First-principles data

## rhombohedral HfSeH2 in R3m, no. 160, antimony substituting for selenium, on 1 of 16 sublattice sites
PET-OMat-S (machine-learned potential) results
substitution energy: 2.31 eV

## hexagonal Sc2CS(11-20) surface in P6_3/mmc, no. 194, 5.1 Å slab
r2SCAN meta-GGA results
mean distance to the nearest neighbour: 2.265 Å
distance between the film's outermost nuclei: 4.127 Å
shortest distance between two atoms: 2.134 Å

## Pt8Al in I4/mmm
MEAM (force field) results
lowest optical phonon at the zone centre (negative if imaginary): 102.2 cm⁻¹

## monoclinic CsBeBr3 in C2/m, no. 12, selenium substituting for bromine (5-fold site), on 1 of 24 sublattice sites
r2SCAN meta-GGA results
substitution energy: 2.52 eV

## orthorhombic LaYCo2(010) surface in Amm2, no. 38, 4.0 Å slab
PBEsol+SOC results
largest spin moment on one atom: 1.177 μB
largest orbital moment on one atom, in size: 0.087 μB

## monoclinic Fe3CoPd2Ni6 in Pm, no. 6, neutral nickel on the palladium site (next to 2 Co, 4 Fe, 4 Ni and 2 Pd), supercell of 24 atoms
r2SCAN meta-GGA results
mean outward shift of the defect site's first shell of neighbours: -0.046 Å
largest shift of a host atom: 0.068 Å

## cubic HfSi in Fm-3m, no. 225
AM05 results
density of states within about 0.4 eV of the Fermi level: 0.285 states/eV per atom

## Ti2Co, slab model of the (001) surface, parent-cubic {100} orientation, thickness of about 10 Å, with replacement of the outermost titanium by zirconium
MS-PBEl results
net moment: 0.63 μB/atom

## orthorhombic NbRhSi in Pnma, no. 62, neutral vacancy on the rhodium sublattice, supercell of 24 atoms
DFT (PBEsol) results
density of states within about 0.4 eV of the Fermi level: 0.496 states/eV per atom

## α-PbO2-type SnO2, molybdenum substituting for tin, on 1 of 8 sublattice sites
DFT (PBEsol) results
net spin moment of the cell: 1.926 μB
largest spin moment on one atom: 1.053 μB

## tetragonal V5Pt4Ni(101) surface in P4/mmm, no. 123, 10.5 Å slab
HSE06 hybrid DFT results
work function: 4.35 eV

## hexagonal HfCuZn(11-20) surface in P-6m2, no. 187, 10.7 Å slab
r2SCAN meta-GGA results
mean distance to the nearest neighbour: 2.562 Å
distance between the film's outermost nuclei: 8.906 Å
shortest distance between two atoms: 2.395 Å

## La2PtAl in R3m, Ga substituting for Al, 1 in 8
r2SCAN meta-GGA results
density of states within about 0.4 eV of the Fermi level: 0.717 states/eV per atom

## HgBiAs, (11-20) film, about 8 Å thick, with In for the outermost Hg
v2-sregTM results
density of states within about 0.2 eV of the Fermi level: 0.247 states/eV per atom

## orthorhombic SrGaP in Pnma, no. 62
r²SCAN+rVV10 results
volume: 23.9 Å³/atom

## rhombohedral Sc6IrO12 in R-3, no. 148
OFR2 results
largest spin moment on one atom: 1.503 μB